Computed values

* Sc4AsN3 (Cm), on the lattice of In4AsN3: PBEsol theoretical band-gap energy 0.5 eV
* SnPtS4 (P2/m), (001) biaxial strain, ε = -1%: GW (G0W0@PBE) theoretical minimum direct band gap 1.772 eV
* ordered Hf0.5Ti0.5O2 (Pc): PET-OMat-S (machine-learned potential) cell volume per atom 11 Å3/atom
* ordered Ta0.5Nb0.5N (P-3m1), (0001) biaxial strain, ε = -1.2%: PBE lattice parameter a 2.939 angstrom, lattice parameter c 11.28 angstrom, density ρ 11.88 g/cm³, ⟨d_NN⟩ 2.202 angstrom, shortest Nb–neighbor distance in the first coordination shell 2.201 angstrom, maximum first-shell Nb–neighbour separation r_max 2.213 angstrom
* Au3Cu5O4 (C2), keeping the In3Cu5O4 lattice: PBEsol (remark: doubtful: the gap is so narrow that the bands may be crossed or inverted) theoretical minimum direct band gap 0.117 eV
* AgO2 (Fd-3m): WC enthalpy of formation 0.3 eV per atom
* ordered In0.5Ga0.5P (P4/mmm): PW91 density of states N(E) averaged over approximately E_F ± 0.2 eV 0.336 states/eV per atom
* ZrGeSi (C2/c), -1.2% uniaxial strain parallel to [001]: PBEsol maximum first-shell Ge–neighbour separation r_max 3.438 angstrom, strain averaged over the two transverse directions 0.246 %
* RhIrO4 (Cmmm), at 16 GPa: PBE density of states N(E) averaged over approximately E_F ± 0.2 eV 0.501 states/eV per atom
* Co3NiSi4 (R3), at a pressure of 6 GPa: PBEsol cell volume per atom 10 Å3/atom
* diamond-cubic Sn: LDA ⟨d_NN⟩ 2.804 angstrom, lattice parameter a 6.475 angstrom, average Sn-site bond length (4 nearest neighbors) 2.804 angstrom [experimental value: a = 6.489 Å (α)]
* InGaPAs (P3m1): PBE (remark: doubtful: the gap is so narrow that the bands may be crossed or inverted) theoretical minimum direct band gap 0.129 eV
* Co6BGe4 (P63/mmc): PBE maximum local spin moment 0.000 μ_B
* SnBiSbTe4, 2D sheet: HSE06@PBE theoretical minimum direct band gap 1.036 eV
* Ir2PtNi (Pmmm): revTPSS (remark: doubtful: it includes the strain energy of another functional's geometry) enthalpy of formation 0.1 eV per atom
* Sr2HfZrO6 (Pmm2): PBEsol cell volume per atom 14 Å3/atom
* In2PAs (P-4m2), +4.5% shear strain between [110] and [001]: GFN1-xTB (tight binding) strain-induced change in total energy 4.052 meV/atom, shear stress 1.083 GPa
* Na2O (Pn-3m): PBE+D3 (remark: without LO-TO splitting) highest-frequency Γ mode without LO–TO splitting 435 1/cm
* Cu2InGaO4 (C2/m), -1% uniaxial strain parallel to [001]: PBEsol effective mass of electrons 0.46 m0
* LuSbP (C2): vdW-DF-cx theoretical band-gap energy 0.0 eV
* Fe3CoNi8 (Pmmm), (001) biaxial strain, ε = -2.4%: PBEsol net magnetization 1.3 μB per atom
* Cs2NaI3 (P-3m1): PBEsol minimum optical phonon frequency ω_min at the Γ point (imaginary modes negative) 34.23 1/cm, mean electronic dielectric constant ε_∞ 3.104
* La2PtAuAl6 (Cm), at 4 GPa: PBEsol lattice parameter a 11.50 angstrom, lattice constant b 4.278 angstrom, lattice parameter c 8.568 angstrom, density ρ 7.064 g/cm³, ⟨d_NN⟩ 2.601 angstrom, shortest Au–neighbor distance in the first coordination shell 2.463 angstrom
* Mo3SnS5Se3 (P3m1), -2% uniaxial strain parallel to [11-20]: PBE+D3(BJ) strain-induced change in total energy 4.524 meV/atom, uniaxial stress (tension positive) -3.724 GPa
* AuScNI (R3m): r²SCAN+D3(BJ) cell volume per atom 19 Å3/atom
* ordered Ga0.75Al0.25N (Pm), at a pressure of 16 GPa: PET-OMAD-S (machine-learned potential) cell volume per atom 10 Å3/atom
* cubic SrHfO3 (Pm-3m): PBEsol cell volume per atom 14 Å3/atom
* ordered Ge0.4Si0.6 (Imm2): PBEsol (remark: doubtful: the gap is so narrow that the bands may be inverted) effective mass of electrons 0.26 m0
* InGa2N2As (P3m1): PBEsol density of states N(E) averaged over approximately E_F ± 0.2 eV 0.119 states/eV per atom
* ZrCl4 (P2/c), +2.4% biaxial strain in the (010) plane, other dimensions held: PET-MAD-S 1.6+D3(BJ) (machine-learned potential) strain-induced change in total energy 2.990 meV/atom, mean in-plane stress σ_∥ (positive = tensile) 0.659 GPa
* AlSbTe3 (R3m): PBE+D3(BJ) (remark: doubtful) density of states N(E) averaged over approximately E_F ± 0.2 eV 0.092 states/eV per atom
* Sr2SnTiO6 (Fm-3m): PBEsol cell volume per atom 13 Å3/atom